monoclinic hafnium dioxide, strontium-on-hafnium substitution next to a titanium-on-hafnium substitution; r²SCAN (remark: the host may rearrange around Sr_Hf–Ti_Hf(0)); metastable ε(-1/0) − Ev: 0.55 eV